According to HSE06, K at an interstitial site in tungsten trioxide [No. 14] (remark: a lower state may be missing; a less sure level; the host's gap is unsure; this method missed its lab check) has a (+/0) CTL below the CBM of 0.19 eV.
At the PBEsol level, the band of the umbrella of CH3 bonded to Si (3 modes per cell) at the reacting site after the step O-H* + SiMe3(NMe2) → O-SiMe3* + HNMe2 on hydroxylated α-quartz SiO₂(101̄0) with 7.6 vicinal Si–OH per nm² (simulation cell of 1.3 nm²) (remark: not checked against measurements; the product may have lower forms; rough, from few k-points) shows an IR intensity per cell summed over both in-plane directions of 100 km/mol.
According to PBEsol, Bi/Sc co-doped SrTiO₃ perovskite (2 Bi replacing Sr and 2 Sc replacing Ti per 8 f.u.) (SQS (one configuration), zero-stress relaxation, monoclinic Cc, pseudocubic a ≤ b ≤ c, single domain at 0 K, constant strain (clamped)) (remark: the same calculation in r2SCAN+rVV10 missed its lab check; seems to include a switch that may be irreversible; the cell is polar, so this may be a frozen ferroelectric's response; omits the quantum motion that keeps real SrTiO3 non-polar) has a relative permittivity ε_r in the a direction from the D–E chord between ±1 MV/cm of 299, a field-induced polarization along a at 1 MV/cm (stiffer sense) of 6.26 μC/cm2, a W_st (1 MV/cm, E ∥ a, stiffer sense) of 2.98 J/cm³, an electric-field-induced polarisation at 1 MV/cm along the softer of the ±a directions of 46.54 μC/cm2 and an energy storage density at 1 MV/cm along the a axis, in the softer sense of 3.97 J/cm³.
At the r2SCAN level, As on Ga's site next to C on As's site in zinc-blende GaAs [F-43m] (charge +1) shows a QTAIM charge of a single As atom 1.0 Å away from the defect centre of 0.35 e, a 3-atom average of the Ga net atomic charge (Bader) at 2.6 Å from the defect center of 0.80 e, a 3-atom average of the As net atomic charge (Bader) at 3.1 Å from the defect center of -0.45 e, a 6-atom average of the As net atomic charge (Bader) at 4.1 Å from the defect center of -0.67 e, a 2-atom average of the As net atomic charge (Bader) at 4.8 Å from the defect center of -0.66 e and a 3-atom average of the Ga net atomic charge (Bader) at 5.2 Å from the defect center of 0.66 e.
At the LAK on r2SCAN geometries level, an O atom (bonded to 3 In; 3.70 Å from the defect) at two interstitial H from a split H2 (charge 0; as one H on metal and a hydroxyl; the metals nearest to either H are Zn at 1.6 Å, Zn at 2.4 Å, Zn at 2.5 Å, In at 2.6 Å and In at 2.7 Å) in a-InZnO (In:Zn = 1:5) (remark: such values missed their lab check; a learned potential made the glass; includes a lasting rearrangement of the glass) shows a nuclear quadrupole coupling constant C_Q of ¹⁷O of 3.31 MHz.
According to HISS, a Si vacancy near the SiO₂ interface with fully relaxed (001)-oriented Si₀.₇₅Ge₀.₂₅ (Si₀.₇₅Ge₀.₂₅ side, 3.8 Å from interface 1, Ge_1Si_3 site, E_F at Si₀.₇₅Ge₀.₂₅ VBM, Si chemical potential from Si) (remark: one site in one model; includes a wider rearrangement of the stack; the defect moves or rebonds away from this site; not checked against measurements) has a defect formation energy in charge state 0 of 2.44 eV.
At the HSE06 level, Re on Sn's site in rutile SnO2 [P42/mnm] (in its lowest form at each charge) (remark: the supercell may bias an open shell's anisotropy; not checked against measurements) shows a slope of defect formation energy vs. (001) biaxial tensile strain, charge state +1, Fermi level at VBM of 81 meV/% and a strain derivative of the defect formation energy under uniaxial tension along [100], charge state +1, Fermi level at the VBM of 17 meV/%.
According to rev-vdW-DF2, an ordered monolayer of the thiol C12H23F3S (R-SH → RS* + ½ H2, R = 12,12,12-trifluorododecyl) on clean rhodium (111) surface (coverage 3.22 molecules nm⁻², 1 per surface cell) (remark: this kind of calculation missed its lab check) has a monolayer height, measured from the uncoated surface's highest atom to the molecules' highest atom with H omitted of 11.7 angstrom.
According to DD-PBE0 on HSE06 geometries, a pair made of Mg-site Li and Mg-site Ga in rock-salt magnesium oxide (charge -1, spin 1/2, about C2v symmetry, nucleus: O with 1 Ga at 2.03 Å, 4 Mg at 2.07 to 2.10 Å and 1 Li at 2.21 Å, 2.03 Å from the atom with the most spin, mean of 2 alike) (remark: this charge is never the stable one) has a ¹⁷O isotropic hyperfine coupling constant of -107 MHz, a ¹⁷O anisotropic hfi parameter (A∥ − a)/2 of -10.4 MHz, an eQV_zz/h at the ¹⁷O nucleus of -2.12 MHz and a Voronoi spin population of the atom of 0.067 electrons.
According to PBEsol, Mg and Ti co-doped wurtzite GaN (8.33% and 8.33% of cation sites, respectively) ((0001) epitaxial film, biaxial strain of +2%, alloy modelled by one Ga₄₀Mg₄Ti₄N₄₈ SQS, spatially uniform P reversal passing through hexagonal BN-like layers) (remark: not checked against measurements) has an energy barrier for polarization reversal of 335.9 meV per formula unit, a ΔE between final and initial polarization states, E_final − E_initial, with dopants kept on their original sites of 2.7 meV per formula unit and a P_sp (half the switching charge along c) of 122.7 μC/cm2.
According to r2SCAN+rVV10, the band of the symmetric Ru-C stretch of CH3 bonded to three Ru (2 modes per cell) at the reacting site before the step AlMe2* → AlMe* + Me* (earlier: AlMe3 monomer dissociates at its bond to Me) on pristine Ru(0001) (simulation cell of 1.0 nm²) (remark: such values missed their lab check in r2SCAN+rVV10; one Me had left the Al atom beforehand, which the equation doesn't show; other bonds also changed, which the equation doesn't show) has a lowest harmonic frequency in the band of 378 cm-1 and a harmonic frequency ω of the band's highest-frequency mode of 390 cm-1.
At the ωB97M-V/SMD//B3LYP-D4 with 12 explicit outer waters level, the aqueous [Sb(H₃SiO₄)(OH)₅]⁻ ion (octahedral, singlet, ligand bound by 1 O, protonated at O ×3; ligand, in any protonation state: silicate) shows a total IAO charge of the explicit outer hydration shell of -0.15 e.
At the LAK on r2SCAN geometries level, an In atom (with a share of the trapped electrons; neighbours O at 2.09, 2.14 and 2.15 Å; nearest metal Ga at 2.60 Å; 1.66 Å from the defect) at an O vacancy with one H 2.1 Å away (charge -1; as H on metal; the missing O was bonded to 3 Ga; the metals nearest to the vacant site are Ga at 1.7 Å, In at 1.7 Å, Ga at 2.7 Å, Ga at 3.3 Å and Ga at 3.4 Å) in a-InGaO (In:Ga = 1:1) (remark: such values missed their lab check, which had only other elements; a learned potential made the glass; metals trap two of the electrons, and in HSE06 such forms are almost never as stable as charge +1; includes a lasting rearrangement of the glass) shows a ¹¹⁵In nuclear quadrupole coupling constant (C_Q) of 227 MHz and an asymmetry η_Q of the quadrupole coupling tensor of 0.65.
At the PBEsol level, polar orthorhombic (Pca21) HfO2 with La on 6.25% of the cation sites and compensating vacancies on 1.56% of the O sites ((001) film at -2% biaxial strain, one quasi-random Hf30La2O63 cell, uniform polarization reversal with oxygen crossing the cation planes, through Pbcm) (remark: not checked against measurements) shows an energy barrier for polarization reversal of 144.8 meV per formula unit, a ΔE between final and initial polarization states, E_final − E_initial, with dopants kept on their original sites of 4.6 meV per formula unit and a P_sp (half the switching charge along c) of 65.7 μC/cm2.
According to HSE06-D3(BJ)//r2SCAN+rVV10, the reaction O-H* + O-SiH2(NEt2)* → (O)2SiH2* + HNEt2 (later ligand exchange; following O-H* + SiH2(NEt2)2 → O-SiH2(NEt2)* + HNEt2; the grafted Si is bonded to one O of the surface) on hydroxylated monoclinic HfO2(-111), with 2.3 terminal OH and 2.3 bridging OH per nm² (1.31 nm² cell) has a calculated energy gap of the unreacted thin slab including surface states of 5.72 eV, a pre-reaction HOMO level of the slab relative to E_vac of -7.19 eV and a lowest unoccupied energy level of the starting slab with respect to vacuum of -1.47 eV.
At the r2SCAN with semicore states level, an O atom (bonded to 3 Ga at 1.83 to 1.91 Å) in glassy Ga₂O₃ (defect-free quenched configuration #7) (remark: such values missed their lab check; a learned potential made the glass) shows a nuclear quadrupole coupling constant C_Q of ¹⁷O of 5.04 MHz.